## tetragonal Pb3Be2S5 (I4/mmm)
GGA-PBEsol results
remark: doubtful
mean electronic relative permittivity: 14.41
long-wavelength refractive index (mean over directions): 3.797